The reaction Mo(MeCp)(CO)2(NO) → O* + C8H7MoNO2* (Mo(MeCp)(CO)2(NO) = dicarbonyl(methylcyclopentadienyl)(nitrosyl)molybdenum) at a full inhibitor layer of aniline (bound by aniline → C6H6N* + ½ H2; 2.6 per nm²), less one molecule per cell, on clean (110) surface of molybdenum (1.54 nm² of surface per supercell) was studied in r²SCAN+rVV10, where its reacting N-O distance at the transition state equals 1.66 Å, its reacting N-Mo distance at the transition state equals 2.07 Å and its reacting O-Mo distance at the transition state equals 2.87 Å.